First-principles data

At the r2SCAN level, a (010) slab of RbY(SeO3)Cl2 (space group P-1) (top layer O, then Cl) shows a surface energy of 0.28 J/m2.

According to r2SCAN, a (001) slab of Ba2IrO5 (space group Pnma) (top layer Ba, then O) has a surface energy of 0.47 J/m2.